Simulation summary

Within DFT (r2SCAN), tetragonal Rh4FeV4 in I4/mmm is found to have a cell volume per atom of 13.4 Å³/atom.